Simulation summary

## TiN(111) covered by 2/3 ML O + 1/3 ML OH, both on the N sites that continue the bulk lattice, Al atom (bonded to 2 C and Cl, and to O of the surface) of intact adsorbed AlMe2Cl, adsorbed at an areal density of 1.08/nm²
r2SCAN+rVV10 results
remark: an idealized termination
interatomic distance between bonded Al and C atoms: 1.97 Å
interatomic distance between bonded Al and Cl atoms: 2.22 Å
distance from adsorbate Al to the bonded surface O atom: 1.87 Å
height h above the top non-H atom of the adsorbate-free slab: 1.9 Å

## bare W(110) slab, Al atom (in C2H5Al; bonded to C, and to 4 W of the surface) of reacted AlEt3 (split into C2H5Al (on W) and 2 × C2H5 (on W)), adsorbed at an areal density of 0.88/nm²
r2SCAN+rVV10 results
remark: other products may be lower
interatomic distance between bonded Al and C atoms: 1.98 Å
closest Al–W contact distance to the surface: 2.62 Å
largest Al(adsorbate)–W(surface) bond distance: 2.96 Å
height h above the top non-H atom of the adsorbate-free slab: 2.0 Å

## Si(100)-(2×1), with one NH2 and one H on each dimer, and every NH2 on the same side of the row, Al atom (bonded to 2 C and Cl, and to N of the surface) of intact adsorbed AlMe2Cl, coverage 0.85 per nm²
r2SCAN+rVV10 results
interatomic distance between bonded Al and C atoms: 1.96 Å
interatomic distance between bonded Al and Cl atoms: 2.19 Å
distance from adsorbate Al to the bonded surface N atom: 2.01 Å
height h above the top non-H atom of the adsorbate-free slab: 1.7 Å

## gaseous dichloro(methyl)aluminium (AlMeCl2), Al atom (bonded to C and 2 Cl), free molecule
r2SCAN+rVV10 results
interatomic distance between bonded Al and C atoms: 1.92 Å
interatomic distance between bonded Al and Cl atoms: 2.09 Å

## AlN(101̄0) with 1 ML of NH₂ on Al and 1 ML of H on N (1 ML = one per top-layer atom of that element), Al atom (in CH3AlCl; bonded to C and Cl, and to 2 N of the surface) of the adsorbed product of the step N-H* + AlMe2Cl → N-AlMeCl* + CH4, adsorbed at an areal density of 1.08/nm²
r2SCAN+rVV10 results
remark: the product may have lower forms
interatomic distance between bonded Al and C atoms: 1.97 Å
interatomic distance between bonded Al and Cl atoms: 2.20 Å
closest Al–N contact distance to the surface: 1.91 Å
largest Al(adsorbate)–N(surface) bond distance: 1.93 Å
height h above the top non-H atom of the adsorbate-free slab: 0.1 Å

## gaseous trimethylaluminium (AlMe3), Al atom (bonded to 3 C), free molecule
r2SCAN+rVV10 results
interatomic distance between bonded Al and C atoms: 1.95 Å

## SiO₂(101) (α-cristobalite, 4.9 F nm⁻²), Al atom (bonded to 2 C and Cl, and to F of the surface) of intact adsorbed AlMe2Cl, adsorbed at an areal density of 0.61/nm²
r2SCAN+rVV10 results
interatomic distance between bonded Al and C atoms: 1.94 Å
interatomic distance between bonded Al and Cl atoms: 2.15 Å
distance from adsorbate Al to the bonded surface F atom: 2.12 Å
height h above the top non-H atom of the adsorbate-free slab: 1.4 Å